Relaxed structures from a DFT study of As on Ga's site at the Ga core of the 30° Shockley partial in GaP (F-43m)

They can include metastable forms and reference structures, such as a clean host or a free molecule. Learned potentials proposed many of the starting structures, and made any amorphous part.

The defect in the perfect supercell (AsGa287P288), relaxed in r2SCAN:
576
Lattice="20.0321 -18.8864 0 20.0321 18.8864 0 0 0 15.4207" pbc="T T T"
P 15.582 -13.376 -0.001
P 22.256 -13.38 -0.001
Ga 17.807 -12.591 -0.001
Ga 24.482 -12.595 -0.001
P 17.806 -10.23 -0.001
P 24.479 -10.235 -0.001
Ga 26.703 -9.451 0.003
Ga 13.355 -9.443 -0.002
Ga 20.032 -9.444 -0.001
P 13.354 -7.082 -0.002
P 20.029 -7.083 -0.001
P 26.65 -7.091 0.019
Ga 15.579 -6.295 -0.001
Ga 22.254 -6.295 0.001
Ga 28.855 -6.303 0.033
P 15.58 -3.935 -0.001
P 22.255 -3.934 0
P 28.924 -3.926 0.005
P 35.618 -3.929 0.005
Ga 17.805 -3.148 -0.001
Ga 24.48 -3.146 0.003
Ga 31.141 -3.069 0.036
P 24.482 -0.786 0.001
P 37.838 -0.787 -0.002
P 31.149 -0.726 0.021
Ga 20.031 0 -0.001
Ga 26.707 0.004 0.003
Ga 33.391 0.008 0.004
P 26.708 2.364 0
P 33.39 2.367 -0.001
Ga 28.933 3.152 0
Ga 35.615 3.151 -0.001
P 28.934 5.512 -0.001
Ga 31.161 6.297 -0.001
P 11.126 8.649 0.004
P 13.395 11.776 0.068
Ga 18.92 -15.739 1.927
P 18.919 -13.378 1.927
P 25.596 -13.379 1.927
Ga 14.468 -12.589 1.927
Ga 21.144 -12.592 1.927
P 14.467 -10.229 1.926
P 21.143 -10.231 1.927
P 27.82 -10.232 1.929
Ga 10.016 -9.442 1.926
Ga 16.693 -9.443 1.927
Ga 23.368 -9.445 1.929
P 10.016 -7.081 1.925
P 16.692 -7.082 1.927
P 23.352 -7.084 1.936
P 30.042 -7.086 1.937
Ga 12.242 -6.295 1.926
Ga 18.917 -6.296 1.928
P 5.565 -3.934 1.925
P 12.242 -3.934 1.926
P 18.918 -3.935 1.927
P 25.589 -3.932 1.933
P 32.276 -3.927 1.938
Ga 7.79 -3.147 1.925
Ga 14.467 -3.147 1.926
Ga 21.143 -3.147 1.929
Ga 27.813 -3.141 1.935
Ga 34.499 -3.142 1.937
P 1.112 -0.788 1.926
P 7.79 -0.786 1.926
P 14.467 -0.787 1.925
P 21.144 -0.787 1.926
P 27.817 -0.78 1.934
P 34.5 -0.783 1.93
Ga 3.338 0 1.926
Ga 10.016 0.001 1.926
Ga 16.693 0 1.925
Ga 23.369 0.001 1.928
Ga 36.728 0.001 1.927
P 3.338 2.36 1.926
P 10.016 2.362 1.925
P 16.694 2.361 1.923
P 23.37 2.362 1.926
P 30.043 2.381 1.937
P 36.726 2.361 1.927
Ga 5.564 3.147 1.926
Ga 12.243 3.147 1.925
Ga 18.919 3.148 1.924
Ga 25.595 3.15 1.928
Ga 32.274 3.151 1.929
P 12.243 5.508 1.925
P 18.92 5.508 1.922
P 25.596 5.51 1.926
P 32.274 5.511 1.927
Ga 7.79 6.293 1.927
Ga 14.468 6.298 1.919
Ga 21.145 6.296 1.923
Ga 27.821 6.298 1.927
P 14.464 8.666 1.914
P 21.146 8.656 1.921
P 27.822 8.658 1.925
Ga 10.012 9.442 1.937
Ga 16.695 9.442 1.916
Ga 23.371 9.444 1.924
P 16.684 11.805 1.915
P 23.371 11.805 1.922
Ga 18.917 12.59 1.919
Ga 25.596 12.592 1.924
P 18.92 14.951 1.925
Ga 21.146 15.738 1.925
Ga 25.569 -6.292 1.951
Ga 32.286 -6.304 2.013
Ga 30.035 0.028 1.952
Ga 15.581 3.148 3.849
P 15.581 5.51 3.847
Ga 17.807 6.296 3.848
P 17.806 8.657 3.845
Ga 20.032 9.443 3.848
P 20.031 11.803 3.847
Ga 22.258 12.591 3.849
P 20.032 -16.526 3.854
Ga 22.258 -15.739 3.854
P 15.58 -13.378 3.854
P 22.258 -13.378 3.854
Ga 17.806 -12.591 3.854
Ga 24.483 -12.591 3.855
P 11.129 -10.228 3.854
P 17.805 -10.231 3.855
P 24.482 -10.23 3.856
Ga 13.355 -9.442 3.854
Ga 20.03 -9.444 3.856
Ga 26.708 -9.443 3.858
P 13.354 -7.082 3.854
P 20.024 -7.083 3.858
P 26.704 -7.082 3.862
Ga 8.903 -6.295 3.853
Ga 15.579 -6.295 3.854
Ga 22.246 -6.295 3.863
Ga 28.93 -6.296 3.865
P 8.903 -3.934 3.853
P 15.58 -3.935 3.854
P 22.254 -3.934 3.857
P 28.935 -3.933 3.856
P 35.615 -3.935 3.857
Ga 4.452 -3.147 3.853
Ga 11.129 -3.147 3.853
Ga 17.805 -3.148 3.854
Ga 24.478 -3.144 3.861
Ga 31.162 -3.142 3.866
P 4.452 -0.787 3.853
P 11.129 -0.786 3.853
P 17.806 -0.788 3.853
P 24.48 -0.784 3.858
P 31.158 -0.781 3.863
P 37.839 -0.787 3.855
Ga 0.001 0 3.854
Ga 6.677 0 3.854
Ga 13.355 0 3.853
Ga 20.031 0 3.854
Ga 26.705 0.005 3.861
Ga 33.386 0.003 3.859
P 6.678 2.361 3.854
P 13.355 2.361 3.852
P 20.032 2.36 3.852
P 26.707 2.365 3.857
P 33.386 2.363 3.856
Ga 8.904 3.148 3.854
Ga 22.257 3.149 3.853
Ga 35.613 3.148 3.855
Ga 28.93 3.16 3.864
P 8.903 5.509 3.854
P 22.258 5.509 3.851
P 28.933 5.517 3.858
Ga 11.13 6.293 3.853
Ga 24.483 6.297 3.853
Ga 31.161 6.298 3.855
P 11.131 8.654 3.857
P 24.484 8.657 3.851
Ga 13.358 9.436 3.857
Ga 26.709 9.445 3.853
P 13.37 11.794 3.911
P 26.71 11.805 3.852
Ga 15.59 12.591 3.858
P 22.258 14.952 3.852
Ga 17.809 15.738 3.854
Ga 18.919 -15.739 5.782
P 18.919 -13.378 5.782
P 25.597 -13.377 5.782
Ga 14.467 -12.591 5.782
Ga 21.145 -12.591 5.782
P 14.467 -10.23 5.782
P 21.144 -10.23 5.783
P 27.824 -10.229 5.783
Ga 10.016 -9.442 5.782
Ga 16.693 -9.443 5.782
Ga 23.369 -9.443 5.784
P 10.016 -7.081 5.781
P 16.69 -7.083 5.783
P 23.368 -7.082 5.786
P 30.05 -7.082 5.786
Ga 12.241 -6.295 5.781
Ga 18.915 -6.295 5.786
Ga 25.594 -6.295 5.791
Ga 32.277 -6.297 5.82
P 5.565 -3.934 5.78
P 12.241 -3.934 5.781
P 18.917 -3.935 5.783
P 25.595 -3.934 5.785
P 32.275 -3.936 5.787
Ga 34.502 -3.15 5.787
Ga 7.79 -3.147 5.781
Ga 14.467 -3.148 5.781
Ga 21.142 -3.147 5.784
Ga 27.822 -3.147 5.785
P 1.113 -0.787 5.781
P 7.79 -0.786 5.781
P 14.467 -0.787 5.78
P 21.143 -0.786 5.783
P 27.821 -0.786 5.785
P 34.499 -0.788 5.783
Ga 3.339 0 5.781
Ga 10.016 0 5.781
Ga 16.693 0 5.779
Ga 23.368 0.002 5.785
Ga 30.047 0.002 5.792
Ga 36.725 -0.001 5.783
P 3.339 2.361 5.782
P 10.017 2.361 5.781
P 16.694 2.36 5.777
P 23.369 2.363 5.782
P 30.047 2.363 5.786
P 36.725 2.36 5.782
Ga 5.565 3.148 5.782
Ga 12.243 3.148 5.78
Ga 18.919 3.148 5.778
Ga 32.273 3.15 5.784
Ga 25.594 3.151 5.784
P 12.244 5.508 5.78
P 18.92 5.508 5.776
P 25.596 5.511 5.782
P 32.273 5.51 5.782
Ga 7.791 6.296 5.783
Ga 14.472 6.291 5.779
Ga 21.145 6.296 5.778
Ga 27.82 6.3 5.785
P 14.473 8.648 5.777
P 21.146 8.656 5.776
P 27.822 8.66 5.782
Ga 10.02 9.443 5.787
Ga 16.697 9.441 5.777
Ga 23.371 9.444 5.778
P 16.703 11.802 5.778
P 23.372 11.805 5.777
Ga 18.926 12.589 5.779
Ga 25.597 12.592 5.779
P 18.921 14.951 5.78
Ga 21.146 15.738 5.78
P 20.032 -16.526 7.709
Ga 22.258 -15.739 7.709
P 15.581 -13.378 7.71
P 22.258 -13.378 7.709
Ga 17.806 -12.591 7.71
Ga 24.484 -12.591 7.71
P 11.128 -10.23 7.709
P 17.806 -10.23 7.71
P 24.484 -10.23 7.71
Ga 13.354 -9.443 7.71
Ga 20.032 -9.443 7.71
Ga 26.71 -9.442 7.711
P 13.353 -7.082 7.709
P 20.031 -7.082 7.712
P 26.714 -7.081 7.715
Ga 8.903 -6.294 7.708
Ga 15.578 -6.295 7.71
Ga 22.257 -6.295 7.713
Ga 28.944 -6.298 7.715
P 8.903 -3.934 7.708
P 15.579 -3.935 7.709
P 22.256 -3.934 7.711
P 28.937 -3.935 7.71
P 35.614 -3.94 7.711
Ga 31.166 -3.154 7.715
Ga 4.452 -3.147 7.708
Ga 11.128 -3.147 7.709
Ga 17.804 -3.147 7.71
Ga 24.481 -3.147 7.711
P 4.452 -0.786 7.709
P 11.129 -0.786 7.709
P 17.805 -0.787 7.708
P 24.482 -0.786 7.711
P 31.162 -0.791 7.716
P 37.839 -0.789 7.709
Ga 0 -0.001 7.709
Ga 6.678 0.001 7.709
Ga 13.355 -0.001 7.708
Ga 20.03 0.001 7.709
Ga 26.707 0.002 7.711
Ga 33.386 -0.001 7.711
P 6.678 2.362 7.709
P 13.356 2.359 7.707
P 20.031 2.361 7.707
P 26.708 2.363 7.711
P 33.387 2.36 7.71
Ga 8.904 3.149 7.709
Ga 15.582 3.145 7.705
Ga 22.256 3.15 7.709
Ga 28.934 3.148 7.713
Ga 35.613 3.147 7.71
P 8.905 5.509 7.709
P 15.584 5.503 7.705
P 22.257 5.51 7.707
P 28.935 5.509 7.711
Ga 11.132 6.298 7.708
Ga 17.808 6.294 7.704
Ga 24.482 6.298 7.708
Ga 31.16 6.296 7.71
P 11.135 8.658 7.71
P 17.812 8.653 7.702
P 24.483 8.658 7.707
Ga 13.367 9.444 7.707
Ga 20.034 9.443 7.703
Ga 26.708 9.446 7.709
P 13.361 11.8 7.726
P 20.039 11.803 7.705
P 26.709 11.806 7.707
Ga 15.584 12.581 7.708
Ga 22.261 12.591 7.705
P 22.26 14.952 7.707
Ga 17.805 15.735 7.708
Ga 18.919 -15.739 9.637
P 18.92 -13.378 9.637
P 25.598 -13.377 9.637
Ga 14.467 -12.592 9.637
Ga 21.145 -12.591 9.637
P 14.467 -10.231 9.637
P 21.146 -10.23 9.638
P 27.826 -10.23 9.636
Ga 10.015 -9.442 9.636
Ga 16.692 -9.444 9.637
Ga 23.372 -9.443 9.638
P 10.015 -7.082 9.636
P 16.691 -7.083 9.637
P 23.373 -7.082 9.641
P 30.082 -7.082 9.624
Ga 12.24 -6.295 9.637
Ga 18.916 -6.295 9.637
Ga 25.6 -6.295 9.642
P 32.285 -3.967 9.624
P 5.565 -3.933 9.636
P 12.241 -3.934 9.636
P 18.917 -3.935 9.637
P 25.594 -3.934 9.639
Ga 34.499 -3.151 9.64
Ga 7.79 -3.147 9.636
Ga 14.466 -3.148 9.637
Ga 21.142 -3.147 9.638
Ga 27.817 -3.144 9.63
P 1.113 -0.788 9.636
P 7.79 -0.786 9.636
P 14.467 -0.787 9.636
P 21.143 -0.786 9.637
P 27.821 -0.785 9.639
P 34.501 -0.79 9.636
Ga 3.338 0 9.636
Ga 10.016 0.001 9.636
Ga 16.693 -0.001 9.636
Ga 23.368 0.002 9.638
Ga 30.049 -0.003 9.642
Ga 36.726 -0.002 9.637
P 3.339 2.361 9.636
P 10.017 2.362 9.636
P 16.694 2.359 9.634
P 23.369 2.362 9.636
P 30.049 2.359 9.641
P 36.726 2.359 9.637
Ga 5.565 3.148 9.636
Ga 12.244 3.148 9.634
Ga 18.919 3.148 9.635
Ga 25.594 3.15 9.637
Ga 32.274 3.147 9.638
P 12.248 5.506 9.631
P 18.92 5.508 9.633
P 25.595 5.51 9.636
P 32.274 5.508 9.638
Ga 7.793 6.296 9.637
Ga 14.473 6.3 9.629
Ga 21.144 6.296 9.634
Ga 27.82 6.298 9.636
P 14.473 8.652 9.631
P 21.146 8.656 9.633
P 27.821 8.659 9.636
Ga 10.02 9.446 9.64
Ga 16.692 9.444 9.624
Ga 23.37 9.444 9.635
P 16.699 11.801 9.631
P 23.373 11.805 9.634
Ga 18.917 12.586 9.63
Ga 25.597 12.592 9.636
P 18.924 14.948 9.631
Ga 21.146 15.738 9.634
Ga 32.347 -6.347 9.715
Ga 28.946 -6.28 11.511
P 35.623 -3.968 11.546
Ga 31.15 -3.163 11.511
P 11.164 8.657 11.546
Ga 13.375 9.545 11.532
Ga 15.492 12.538 11.531
P 20.032 -16.527 11.564
Ga 22.258 -15.739 11.564
P 15.58 -13.38 11.565
P 22.259 -13.377 11.565
Ga 17.806 -12.592 11.564
Ga 24.485 -12.59 11.564
P 11.129 -10.229 11.564
P 17.806 -10.231 11.564
P 24.488 -10.228 11.566
Ga 13.354 -9.443 11.564
Ga 20.031 -9.444 11.564
Ga 26.715 -9.443 11.562
P 13.354 -7.082 11.564
P 20.029 -7.083 11.564
P 26.72 -7.081 11.573
Ga 8.903 -6.295 11.564
Ga 15.579 -6.295 11.564
Ga 22.253 -6.295 11.564
P 8.903 -3.934 11.564
P 15.58 -3.935 11.564
P 22.255 -3.935 11.565
P 28.926 -3.928 11.565
Ga 4.452 -3.147 11.563
Ga 11.128 -3.147 11.564
Ga 17.805 -3.147 11.565
Ga 24.48 -3.146 11.565
P 4.452 -0.786 11.563
P 11.129 -0.786 11.564
P 17.806 -0.787 11.564
P 24.482 -0.786 11.566
P 31.163 -0.798 11.574
P 37.837 -0.794 11.563
Ga 6.678 0.001 11.564
Ga 13.355 0 11.563
Ga 20.031 0.001 11.564
Ga 26.706 0.003 11.565
Ga 33.389 -0.005 11.562
P 6.679 2.362 11.564
P 13.355 2.36 11.562
P 20.032 2.361 11.563
P 26.708 2.363 11.565
P 33.386 2.357 11.566
Ga 15.582 3.147 11.561
Ga 22.256 3.149 11.564
Ga 35.612 3.146 11.564
Ga 8.905 3.151 11.563
Ga 28.933 3.153 11.564
P 8.909 5.513 11.563
P 15.583 5.505 11.556
P 22.257 5.509 11.562
P 28.934 5.512 11.564
Ga 11.138 6.3 11.556
Ga 17.806 6.298 11.559
Ga 24.482 6.297 11.563
Ga 31.161 6.297 11.564
P 17.805 8.657 11.557
P 24.483 8.657 11.562
Ga 20.03 9.443 11.559
Ga 26.709 9.445 11.563
P 20.036 11.803 11.556
P 26.709 11.805 11.563
Ga 22.259 12.591 11.56
P 22.259 14.952 11.562
Ga 17.805 15.729 11.556
Ga 20.03 18.884 11.564
P 13.28 11.857 11.71
Ga 18.918 -15.741 13.491
P 18.918 -13.38 13.492
P 25.6 -13.375 13.492
Ga 14.468 -12.59 13.492
Ga 21.144 -12.592 13.492
P 14.467 -10.23 13.492
P 21.144 -10.231 13.492
P 27.831 -10.22 13.493
Ga 10.016 -9.442 13.492
Ga 16.693 -9.443 13.492
Ga 23.37 -9.445 13.492
P 10.016 -7.082 13.491
P 16.692 -7.083 13.492
P 23.363 -7.083 13.491
P 29.968 -7.112 13.492
Ga 12.241 -6.295 13.492
Ga 18.917 -6.295 13.492
Ga 25.585 -6.293 13.492
P 5.565 -3.934 13.491
P 12.242 -3.934 13.492
P 18.918 -3.935 13.492
P 25.591 -3.933 13.494
P 32.274 -3.847 13.493
Ga 34.555 -3.164 13.472
Ga 7.79 -3.147 13.491
Ga 14.467 -3.147 13.492
Ga 21.143 -3.147 13.493
Ga 27.813 -3.141 13.5
P 1.113 -0.787 13.491
P 7.79 -0.786 13.491
P 14.467 -0.787 13.491
P 21.144 -0.787 13.492
P 27.819 -0.782 13.494
P 34.493 -0.798 13.494
Ga 3.339 0.001 13.491
Ga 10.016 0.001 13.491
Ga 16.693 0.001 13.491
Ga 23.369 0.001 13.493
Ga 30.042 0.01 13.492
Ga 36.724 -0.006 13.49
P 3.34 2.362 13.492
P 10.017 2.362 13.491
P 16.693 2.361 13.49
P 23.37 2.361 13.492
P 30.046 2.368 13.49
P 36.723 2.357 13.492
Ga 5.566 3.149 13.491
Ga 12.243 3.148 13.489
Ga 18.919 3.149 13.49
Ga 25.595 3.15 13.492
Ga 32.274 3.149 13.492
P 12.245 5.508 13.486
P 18.919 5.509 13.488
P 25.596 5.51 13.491
P 32.274 5.51 13.492
Ga 7.795 6.298 13.49
Ga 14.471 6.3 13.479
Ga 21.144 6.296 13.489
Ga 27.821 6.298 13.492
P 14.468 8.657 13.451
P 21.145 8.657 13.487
P 27.822 8.658 13.491
Ga 10.05 9.396 13.472
Ga 16.692 9.444 13.487
Ga 23.37 9.444 13.489
P 16.693 11.803 13.451
P 23.371 11.805 13.489
Ga 18.916 12.587 13.479
Ga 25.596 12.592 13.491
P 18.92 14.949 13.486
Ga 21.145 15.738 13.489
As 31.691 -5.882 14.501
P 20.031 -16.526 15.419
Ga 22.257 -15.74 15.419
P 11.129 -10.229 15.419
Ga 8.903 -6.295 15.419
P 8.903 -3.934 15.419
Ga 4.451 -3.148 15.418
Ga 11.129 -3.147 15.419
P 4.451 -0.787 15.419
P 11.129 -0.786 15.419
P 17.806 -0.787 15.419
Ga 0.001 0 15.418
Ga 6.677 0 15.419
Ga 13.355 0.001 15.418
P 6.677 2.361 15.419
P 13.355 2.361 15.417
P 20.032 2.361 15.418
Ga 8.903 3.147 15.418
Ga 22.257 3.149 15.419
Ga 15.581 3.15 15.416
P 8.903 5.508 15.419
P 15.58 5.511 15.411
P 22.258 5.509 15.417
Ga 11.131 6.285 15.416
Ga 17.806 6.295 15.415
Ga 24.483 6.297 15.418
P 17.808 8.655 15.412
P 24.484 8.657 15.417
Ga 13.356 9.397 15.377
Ga 20.032 9.444 15.415
Ga 26.709 9.445 15.418
P 20.029 11.804 15.412
P 26.71 11.805 15.418
Ga 15.625 12.604 15.378
Ga 22.256 12.591 15.416
P 22.258 14.952 15.417
Ga 17.816 15.74 15.415
